Simulation summary

α-cristobalite SiO2(101) at a hydroxyl coverage of 4.9 nm⁻² (one OH per silanol Si), reaction O-As(NMe2)2* + H2O → O-As(NMe2)(OH)* + HNMe2 (co-reactant's ligand exchange; following O-H* + As(NMe2)3 → O-As(NMe2)2* + HNMe2; the grafted As is bonded to one O of the surface), 1.63 nm² supercell
functional: r2SCAN+rVV10
zero-point vibrational energy (ZPVE) correction to the barrier from the adsorbed state: 0.01 eV
zero-point correction to ETS − E(separated reactants): 0.11 eV
ZPE correction to the pre-reaction adsorption energy: 0.10 eV
zero-point contribution to the reaction energy, with reactants and products each at infinite separation: 0.07 eV

amorphous In-Ga-Zn-O (In:Ga:Zn = 1:3:6), In atom (bonded to 5 O at 2.05 to 2.17 Å), defect-free, melt-quenched sample 8
functional: HSE06 on r2SCAN geometries
remark: such values missed their lab check, which had only other elements; a learned potential made the glass
indium-115 quadrupolar coupling C_Q: -157 MHz

reaction MoO2(acac)2* → MoO(acac)2* + O* on Mo(110) precovered with 9.1 NH per nm², 1.75 nm² cell, acac: acetylacetonate
functional: optB88-vdW//rev-vdW-DF2
remark: the same calculation in rev-vdW-DF2 missed its lab check on clean surfaces' barriers; the layer rearranges into a higher form than its reference, and a lower one may exist; the layer has a lower arrangement that the search missed; the barrier may be too high, as the path starts above the reactants' lowest state
ETS − EIS, with the adsorbed reactant as initial state: 2.35 eV

dissociation of SiH3CH3* into SiH2CH3* and H* on the Si-terminated C54 TiSi2(111) surface precovered with 17.6 Ti atoms/nm², surface cell area 1.36 nm²
functional: rev-vdW-DF2
remark: not checked against measurements; the program warned about an electronic state; an adsorbed state may be short-lived; it may split as it lands
reaction energy relative to isolated adsorbed species, without coadsorbate interactions: -0.77 eV

Al at the Si site of the Σ3 (112) symmetric tilt grain boundary about [1-10] in fluorite CoSi2, number of solute atoms per unit GB area = 0.96 nm⁻²
functional: r2SCAN + Landauer transport
remark: this method missed its lab check on pure metals' clean boundaries; may not be converged
excess specific resistance relative to the clean boundary: 0.080 fΩ m²
RA: 1.78 fΩ m²
average reflection probability R: 59.1 %
ballistic Landauer conductance per unit area: 0.3313 ×10¹⁵ S/m²

gas-phase dissociation La(NMe2)3 → La(NMe2)2 + NMe2
functional: PBE0-D3(BJ)//ωB97X-D3(BJ)
remark: not checked against measurements
bond cleavage energy at 0 K: 3.25 eV

reaction of the OH⁻ anion with Al(OH)2(H2O)–AsH2 (model compound for AlAs) that cleaves the Al–As linkage in water, hydrolytic pathway, 1 M etchant, 3 added explicit waters
functional: ωB97M-V/SMD//B3LYP-D4
remark: this method missed its lab check; the change with temperature is unreliable; the metal has fewer neighbors than in many solids, so may react far more easily than its film; the metal may hold too few waters; ωB97M-V's barriers on metals are below measured ones
effective activation Gibbs energy at 80 °C (maximum rise above the lowest preceding minimum, reactants included): 21.7 kJ/mol
common logarithm of the transition-state theory (TST) rate per bond per second in 1 molar etchant at 80 °C: 9.7

Ge (Fd-3m) doped with 0.781 at.% substitutional Pb (3.4×10²⁰ cm⁻³), periodic neutral impurities, r2SCAN lattice of the undoped host, spin-orbit coupling neglected, conduction band minimum taken at the L point
functional: HSE06 on r2SCAN geometries
remark: not checked against measurements; other states lie between the host-like edges
computed energy gap between the highest occupied and lowest unoccupied bands of the doped cell on the k-point mesh: 0.664 eV